First-principles data

CuGeAsS (#160) by HSE => calculated E_gap 0.45 eV
Hg₇Cd₂₄SnSe₃₂ (#215) by HSE => calculated E_gap 0.43 eV
NiIn31Te16S32 (Cm) by HSE => calculated E_gap 0.85 eV
NbS₂ICl (#2) by HSE => calculated E_gap 2.31 eV
CrZr7(P2O7)8 (P-1) by PBE0 => calculated E_gap 3.15 eV
Be₁₅FeO₁₆ (#8) by PBE0 => calculated E_gap 4.68 eV
Ac₅SnTe₄ (#87) by r²SCAN => calculated E_gap 0.00 eV
MgHgS₂ (#115) by DD-RSH-CAM with spin-orbit coupling => calculated E_gap 2.67 eV